Simulation summary

LAK on r²SCAN geometries run on a-InGaZnO4 (cooling rate 270 K/ps), O atom (bonded to 2 In and 2 Zn at 2.05 to 2.16 Å), pristine structure from quench run 4 (remark: such values missed their lab check; a learned potential made the glass) finished: nuclear quadrupole coupling constant C_Q of ¹⁷O = 3.18 MHz